Computed values

- Ni-Al compound NiAl in Pm$\bar{3}$m, decohesion at a (110) layer of aluminum atoms substituting for nickel, 2.16 Al per nm² or 1 per 4 primitive cells of the plane, neutral cell, cut between atomic planes 2.02 Å apart, with Ni and Al outermost on both sides: DFT (r2SCAN) (remark: not checked against measurements) change in the relaxed work of separation per Al atom (its segregation energy from the crystal to the new surface, negative if it embrittles) -1.25 eV, relative change in the relaxed work of separation (from the pure crystal's) -12.2 %, relaxed work of separation (both faces together) 3.12 J/m²